When N on O's site in amorphous Ga2O3 (charge +1, as N bonded to an O, with O bonded to Ga at 2.05 Å, Ga at 2.22 Å, and N bonded to Ga at 1.89 Å, Ga at 1.96 Å, Ga at 1.96 Å) is calculated with r2SCAN (remark: a learned potential made the glass), the r(O–N) is 1.490 angstrom, the highest defect-mode frequency in the harmonic, fixed-host approximation is 857 cm^-1, the Bader partial charge on that oxygen is -0.85 e and the Bader partial charge on that nitrogen is -0.97 e.
When an isolated pair of neutral Ni and Zr atoms (lowest electronic state found, relative to the separate atoms) is calculated with scalar-relativistic PBE0 (remark: not checked against measurements), the interaction energy at a separation of 0.6 Å is 993.9 eV, the interaction energy at a separation of 0.7 Å is 537.0 eV, the interaction energy at a separation of 0.8 Å is 298.4 eV, the interaction energy at a separation of 0.9 Å is 172.7 eV, the interaction energy at a separation of 1 Å is 102.8 eV and the interaction energy at a separation of 1.1 Å is 61.66 eV.
We ran PBE0-D3(BJ)//ωB97X-D3(BJ) on the gas-phase dissociative ionization e⁻ + NMe2Pr → nPr⁺ (rearranged) + NMe2 + 2 e⁻ (parent molecule: N,N-dimethylpropylamine) and found that its 0 K thermochemical limit for the reaction is 10.32 eV.
We ran rev-vdW-DF2 on atomic iodine adsorbed as a layer on Co/Si-terminated CoSi$_{2}$(110) (supercell area of 1.21 nm²) (remark: not checked against measurements) and found that its mean reaction energy per adsorbate for forming the adlayer from I2(g), at 0.8 nm⁻² is -1.51 eV, its mean reaction energy per adsorbate for forming the adlayer from I2(g), at 1.6 nm⁻² is -1.50 eV, its mean reaction energy per adsorbate for forming the adlayer from I2(g), at 2.5 nm⁻² is -1.51 eV, its mean reaction energy per adsorbate for forming the adlayer from I2(g), at 3.3 nm⁻² is -1.51 eV, its mean reaction energy per adsorbate for forming the adlayer from I2(g), at 4.1 nm⁻² is -1.52 eV and its mean reaction energy per adsorbate for forming the adlayer from I2(g), at 4.9 nm⁻² is -1.50 eV.
When CF3 adsorbed on bare NiAl(110) (coverage 1.08 per nm², intact) is calculated with vdW-DF2 (remark: at best metastable, as a reacted form is lower in r2SCAN+rVV10), the shortest bond from adsorbate C to surface Al is 2.09 angstrom.
We ran HSE06 (partly with r2SCAN force constants) + T-matrix and Boltzmann transport on a vacant In lattice site in indium gallium zinc oxide (space group #160) (ordered structure, charge state -3, phonon-carrier scattering neglected, directionally averaged) (remark: the same calculation in r2SCAN missed its lab check on dopants that give free carriers; the defect's scattering is probably a little low; the real, disordered material conducts heat much less well; a lower structure may have been missed; this charge state may not be the stable one) and found that its k$_{L}$ (300 K, defect conc. 1e17 cm⁻³) is 25.4 W/(m·K), its k$_{L}$ (300 K, defect conc. 1e18 cm⁻³) is 25.2 W/(m·K), its κ$_{ph}$ (T = 300 K, n$_{def}$ = 1 × 10¹⁹ cm⁻³) is 23.9 W/(m·K), its phononic thermal conductivity at 300 K with 1 × 10²⁰ defects per cubic centimeter is 17.2 W/(m·K) and its lattice thermal conductivity at 300 K for a defect concentration of 1 × 10²¹ cm⁻³ is 7.45 W/(m·K).
We ran PBEsol (partly with r2SCAN force constants) + T-matrix and Boltzmann transport on a La atom occupying a Zn lattice site in wurtzite zinc(II) oxide (charge state +1, free-carrier scattering neglected, defect concentration 1 × 10²⁰ cm⁻³) (remark: the same calculation in r2SCAN missed its lab check on dopants that give free carriers; the defect's scattering is probably a little low) and found that its mean phonon scattering rate at 1.5 THz due solely to defect-induced IFC changes is 27 ns⁻¹, its mean phonon scattering rate at 2 THz due solely to defect-induced IFC changes is 100 ns⁻¹, its mean phonon scattering rate at 3 THz due solely to defect-induced IFC changes is 52 ns⁻¹ and its mean phonon scattering rate at 4 THz due solely to defect-induced IFC changes is 27 ns⁻¹.
When an interstitial Co atom in 4H-silicon carbide (4H polytype, charge 0, spin 1/2, about Cs symmetry, nucleus: Co with 4 C at 1.94 to 2.03 Å and 6 Si at 2.20 to 2.32 Å, part of the defect and with the most spin) is calculated with PBEsol on HSE06 geometries (remark: this charge is never the stable one), the net unpaired spin inside the atomic Voronoi polyhedron is 0.553 electrons.
When one Cs atom on a perfect, vacancy-free 1H-MoSe$_{2}$ ML sheet (freestanding) is calculated with rev-vdW-DF2 on r2SCAN+rVV10 geometries (remark: the same calculation in r2SCAN+rVV10 missed its lab check), the adsorption energy at the most stable site, relative to the isolated atom (positive = bound) is 1.47 eV and the energy of the transition state for crossing the sheet, with the free atom as zero is 8.73 eV.
We ran r2SCAN+rVV10 on the band of the Si-O stretch of O bonded to Hf and Si (the lower in wavenumber of 2 such; one mode per cell) at the reacting site after the step O-H* + O-Hf(C5H5)(NMe2)2* → (O)2Hf(C5H5)(NMe2)* + HNMe2 (earlier: HfCp(NMe2)3 binds at O-H and loses NMe2 as HNMe2) on amorphous SiO$_{2}$ surface model (OH coverage = 4.1 nm⁻²) (1.5 nm² surface cell) (remark: not checked against measurements; one small patch, and a learned potential made the glass; the product may have lower forms) and found that its IR intensity per cell with the field normal to the surface is 7.4 km/mol.
We ran r2SCAN on an In atom (bonded to 5 O at 2.09 to 2.15 Å) in amorphous In-Zn oxide (In:Zn = 1:3) (defect-free, quenched sample 4) (remark: such values missed their lab check, which had only other elements; a learned potential made the glass) and found that its C_Q (e²qQ/h) of ¹¹⁵In is 131 MHz and its asymmetry parameter of the nuclear quadrupole interaction is 0.52.
We ran r2SCAN-D4//PBE0-D3(BJ) on the gas-phase reaction Rh(OAc)3 + H2 → RhH(OAc)2 + AcOH (remark: not checked against measurements; oxidative addition wasn't searched) and found that its one-step activation enthalpy at 298 K relative to the separated reactants is 69.4 kJ mol⁻¹.